Crystal & Space group & Method & Unscreened plasma frequency along c [eV] & Directionally averaged resistivity–mean free path product [10⁻¹⁶ Ω m²] & in-plane ρ0 × λ (⊥ c) [10⁻¹⁶ Ω m²] & Product of resistivity and electron mean free path along the c direction [10⁻¹⁶ Ω m²] \\
\hline
AgCo2Ni & P4mm & DFT (PBE) & 5.292 & 7.136 & 5.994 & 11.54 \\